InP (F-43m), interstitial F at the In core of the 90° Shockley partial, Burgers vector 1/6⟨112⟩, line along ⟨110⟩, glide plane (111), core structure: glide set, with the double-period reconstruction, one defect per 16.7 Å of line | r2SCAN | distance between fluorine and its closest atom in the bulk, charge -1 2.41 Å | net charge on the fluorine atom from Löwdin population analysis, for the bulk defect with total charge -1 -0.54 e
a-In-Zn-O (cation ratio In:Zn = 2:1), O atom (bonded to 3 In and 1 Zn; 2.58 Å from the defect) at interstitial H (charge -1; as a hydroxyl; nearest metals Zn at 2.5 Å, Zn at 2.6 Å, In at 2.7 Å, In at 2.8 Å and In at 2.9 Å) | HSE06 on r2SCAN geometries (remark: such values missed their lab check; a learned potential made the glass; metals trap two of the electrons, and in HSE06 such forms are almost never as stable as charge +1; includes a lasting rearrangement of the glass) | ¹⁷O NMR quadrupolar coupling parameter C_Q 3.57 MHz
cubic diamond (C), substitutional In dopant (InC), net magnetization 2 μB (q = +1), 1 μB (q = 0) | r2SCAN | offset ΔQ of the potential energy curve minima for charge states +1 and 0 0.44 amu^½ Å | maximum ionic displacement between the +1 and 0 charge states 0.03 Å
monoclinic ZrO2 (P21/c), Al on Zr's site next to F on O's site, charge +1, spin 1/2, on the O site with 3 Zr at a mean 2.09 Å, about C1 symmetry, nucleus: O with 3 Zr at 2.13 to 2.24 Å and 1 O at 2.38 Å, with the most spin | HSE06 (remark: a lower, rearranged state exists) | net p-electron spin within the atom's projector augmented-wave sphere 0.596 electrons
amorphous 3:1:2 indium-gallium-zinc oxide, Zn atom (bonded to 4 O; 2.48 Å from the defect) at interstitial H (charge +1; as a hydroxyl; nearest metals Zn at 2.4 Å, Zn at 2.5 Å, Zn at 2.7 Å, Zn at 2.8 Å and Ga at 3.1 Å) | HSE06 on r2SCAN geometries (remark: such values missed their lab check; a learned potential made the glass) | ⁶⁷Zn NQCC (C_Q) -36.5 MHz
otherwise H-terminated Si(110), band of the Si-H stretch of SiH bonded to three Si (one mode per cell) beside the reacting site before the step H2O(g) → OH* + H* (at two bonded surface atoms (bare Si and bare Si)), cell area 1.3 nm² | PBEsol (remark: not checked against measurements) | IR intensity per cell with the field normal to the surface 7.9 km/mol
SiH2I2* scission to SiH2I* + I* on Si-terminated NbSi2 (10-12) precovered by 5.2 I nm⁻², surface cell area 1.53 nm² | optB88-vdW//rev-vdW-DF2 (remark: the same calculation in rev-vdW-DF2 missed its lab check on clean surfaces' barriers; the surface itself rearranges; an adsorbed state may be short-lived; a lower path, on which other bonds change too, may exist) | reverse activation energy relative to the separately adsorbed products 1.99 eV
•Si≡(Ge,O,Si) dangling bond near the interface of the HfO2/SiO2/Si0.5Ge0.5(001) stack with the Si0.5Ge0.5 strained to Si, 0.7 Å into the Si0.5Ge0.5 from interface 1, the upper (001) face of Si0.5Ge0.5 against SiO2, total charge +1, reaction: Si-H + H on an anion → bare Si + H2 | HSE06 + transition-state theory with a kT/h prefactor (remark: one path at one site in one model; this method missed its lab check) | log10 of the ZPE-corrected forward rate constant in s⁻¹ at 125 °C 10.9 | log10 of the ZPE-corrected forward rate constant in s⁻¹ at 400 °C 11.9 | zero-point-corrected log10 of the reverse reaction rate in s⁻¹ at 125 °C 9.3 | zero-point-corrected log10 of the reverse reaction rate in s⁻¹ at 400 °C 11.0
gas-phase formation of Sn(C2H5)2Cl2 and Zn(C2H5)Cl from Sn(C2H5)Cl3 and Zn(C2H5)2 via ligand exchange | PW6B95-D3(BJ)//ωB97X-D3(BJ) (remark: not checked against measurements) | Δ‡H at 298 K (singlet PES, referenced to separated reactants) 11.5 kJ mol⁻¹
hexagonal GaN, pair made of Mn substituting for Ga and Mg substituting for Ga (MnGa–MgGa), charge +1, spin 1, about Cs symmetry, nucleus: Ga with 4 N at 1.93 to 2.05 Å, 3.19 Å from the atom with the most spin | HSE06 (remark: the isotropic part lacks core polarization) | isotropic hyperfine parameter a(⁶⁹Ga) 25.4 MHz | Ga-69 dipolar hyperfine constant A_dip (A∥ = A_iso + 2A_dip) 1.56 MHz
amorphous 2:3:1 indium-gallium-zinc oxide, 23 O atoms (those within 4 Å of the defect) at an O vacancy with one H 6.0 Å away (charge -1; as H on metal; the missing O was bonded to 1 In and 2 Ga; the metals nearest to the vacant site are In at 2.0 Å, Zn at 2.3 Å, Ga at 2.5 Å, Ga at 3.0 Å and In at 3.1 Å) | r2SCAN (remark: not checked against measurements; a learned potential made the glass; it may ionize in a larger cell; metals trap two of the electrons, and in HSE06 such forms are almost never as stable as charge +1; without the cell's charged background, about 0.2 eV higher per unit of positive charge) | initial-state ⟨EB(defect) − EB(no defect)⟩ for the O 1s level of the same atoms 0.02 eV
monolayer SnSSe on monolayer PtSe2, S-Sn-Se from the bottom, in AbC BcA stacking, sites labeled bottom to top, uppercase for anions and lowercase for cations, strained to the same lattice parameter | LDA (remark: not checked against measurements) | interlayer sliding energy measured from the AbC AbC registry 25.02 meV per unit cell | interlayer distance between facing atomic planes 2.727 Å | out-of-plane potential difference (top minus bottom, in vacuum) 200.5 mV | rigid-layer shear mode frequency 19.1 cm-1 | layer-breathing mode (LBM) frequency for rigid layers 33.6 cm-1
the reaction AlH2(CH3)* → AlH(CH3)* + H* on Al-terminated D023-ZrAl3(110) | r2SCAN+rVV10//rev-vdW-DF2 (remark: this method puts whole depositions too far uphill) | reaction energy relative to isolated adsorbed species, without coadsorbate interactions 0.20 eV
a-Ga-Zn-O (cation ratio Ga:Zn = 1:5), Ga atom (bonded to 4 O; 3.58 Å from the defect) at interstitial H (charge -1; as a hydroxyl; nearest metals Ga at 2.2 Å, Ga at 2.5 Å, Zn at 2.6 Å, Zn at 2.6 Å and Zn at 2.9 Å) | r2SCAN (remark: not checked against measurements; a learned potential made the glass; it may ionize in a larger cell; metals trap two of the electrons, and in HSE06 such forms are almost never as stable as charge +1; without the cell's charged background, about 0.2 eV higher per unit of positive charge; with the core hole its sign may differ) | initial-state Ga 1s core-level shift (CLS) from the mean Ga binding energy in the defect-free film -0.02 eV | ΔEB(Ga 1s, initial state) with respect to the same site in the defect-free cell 0.00 eV
InGaZnO4 in a low-density amorphous state at 5.53 g/cm³, O atom (bonded to 2 In and 1 Ga; 2.59 Å from the defect) at interstitial H (charge +1; as a hydroxyl; nearest metals In at 2.5 Å, In at 2.6 Å, Ga at 2.9 Å, In at 3.2 Å and In at 3.5 Å) | LAK on r2SCAN geometries (remark: such values missed their lab check; a learned potential made the glass) | ¹⁷O NMR quadrupolar coupling parameter C_Q 4.12 MHz
α-quartz SiO2, pair made of the H interstitial and a vacancy on the Si sublattice (H_i–V_Si), net magnetization 0 μB (q = -1), 1 μB (q = -2) | r2SCAN (remark: a lower electronic state was found; one charge is never the lowest (negative U); such values missed their lab check) | reorganisation energy λ for q = -1, starting at the q = -2 equilibrium geometry 2.14 eV
monoclinic Ga2O3, Mo substituting for Ga (MoGa), 4-fold O-coordinated Ga site, mean distance 1.84 Å, total magnetic moment 0 μB for q = +3 and 1 μB for q = +2, metastable configuration for q = +2 | r2SCAN + one-dimensional multiphonon theory with HSE06 coupling (remark: from an extrapolated curve; other routes probably dominate; such values missed their lab check badly, and real capture can be far faster) | direct nonradiative multiphonon electron capture cross section at T = 300 K, initial charge state +3 7e-15 cm²
CaO (Fm-3m), in tension along [111], other stresses relaxed | RPBE | σ_true (tension, ε = 1%) 1.77 GPa | σ_true (tension, ε = 2.5%) 4.46 GPa | σ_true (tension, ε = 5%) 9.01 GPa | σ_true (tension, ε = 7.5%) 13.5 GPa | σ_true (tension, ε = 10%) 17.9 GPa | σ_true (tension, ε = 12.5%) 22.1 GPa
hexagonal BN, Al substituting for B (AlB), net magnetization 0 μB (q = 0), 1 μB (q = -1) | r2SCAN + one-dimensional multiphonon theory with HSE06 coupling (remark: one charge is never the lowest (negative U); one vibration describes it poorly; from an extrapolated curve; such values missed their lab check badly, and real capture can be far faster) | direct nonradiative multiphonon electron capture cross section at T = 300 K, initial charge state 0 2.8e-19 cm²
amorphous Ga-Zn oxide (Ga:Zn = 2:1), Ga atom (bonded to 5 O; 4.00 Å from the defect) at interstitial H (charge -1; as a hydroxyl; nearest metals Ga at 2.4 Å, Zn at 2.7 Å, Ga at 2.7 Å, Ga at 3.0 Å and Zn at 3.1 Å) | r2SCAN (remark: such values missed their lab check; a learned potential made the glass; metals trap two of the electrons) | ⁷¹Ga NMR quadrupolar coupling parameter C_Q 28.9 MHz | electric field gradient asymmetry parameter 0.39
interstitial oxygen in amorphous indium zinc oxide (In:Zn = 1:3), at a site where it relaxes in charge state 0 to a peroxide ion, with O–Zn bonds of 1.98, 2.04 and 2.42 Å on one O and 1.98 and 2.04 Å on the other | DD-PBE0 (remark: a learned potential made the glass; not checked against measurements, and a related check on crystals missed; a single hole may be bound too weakly; one site in one model; includes a lasting rearrangement of the glass) | charge-state transition level (-/0) under the CBM 0.32 eV | charge-state transition level (-/0) referenced to the VBM 2.46 eV
alpha-Al2O3 (#167), pair made of Y substituting for Al and C substituting for O (YAl–CO), charge -1, spin 1/2, about C1 symmetry, nucleus: O with 4 Al at 1.85 to 1.96 Å, 2.65 Å from the atom with the most spin | DD-PBE0 on HSE06 geometries | ¹⁷O Fermi contact term -24.2 MHz | anisotropic part b of the ¹⁷O hyperfine interaction (A∥ = a_iso + 2b) -4.21 MHz | electric quadrupole interaction constant eQV_zz/h of O-17 2.11 MHz | N↑ − N↓ in the atom's Voronoi cell 0.029 electrons
beta-Si3N4, pair made of the H interstitial and Ti substituting for Si (H_i–Ti_Si), total magnetic moment 1 μB for q = -2 and 0 μB for q = -3, metastable configuration at q = -2 | HSE06 (remark: a lower electronic state was found; the pair isn't bound at some charges; such values missed their lab check) | reorganisation energy λ for q = -2, starting at the q = -3 equilibrium geometry 1.39 eV | SHR in charge state -2, from the geometry of charge state -3 27 | effective phonon energy ħΩ in charge state -2, along the -2/-3 configuration coordinate 46 meV | reorganisation energy λ for q = -3, starting at the q = -2 equilibrium geometry 1.17 eV | SHR in charge state -3, from the geometry of charge state -2 22 | effective phonon energy ħΩ in charge state -3, along the -2/-3 configuration coordinate 46 meV
rutile TiO2, Ga substituting for Ti (GaTi), net magnetization 1 μB (q = 0), 0 μB (q = -1) | HISS (remark: depends on the cell's size; from an extrapolated curve; such barriers missed their lab check, and real ones can be far lower) | Marcus activation energy for electron capture by the defect in charge state 0 0.48 eV